Simulation summary

Crystal  Case  Method  Remark  ΔΔE_TS (covered − clean, each vs. gas phase) [eV]
reaction Rh(C2H4)2(acac)* → Rh(CH3C(O)CHC(CH2)O)(C2H4)2* + H* on Rh(111) precovered with 15.9 Si per nm²  1.57 nm² cell, acac: acetylacetonate  optB88-vdW//rev-vdW-DF2  the same calculation in rev-vdW-DF2 missed its lab check on clean surfaces' barriers; it binds differently on the clean surface; the clean surface's cell may differ in width  2.52
reaction Mo((CH₃)₃CN)2(N(CH₃)₂)2* → Mo((CH₃)₃CN)2(CH₃NCH₂)(N(CH₃)₂)* + H* on Mo(110) precovered with 24.0 B per nm²  1.75 nm² cell  rev-vdW-DF2  this method missed its lab check on clean surfaces' barriers; the search may have missed a lower arrangement of the layer; the clean surface's cell may differ in width  0.83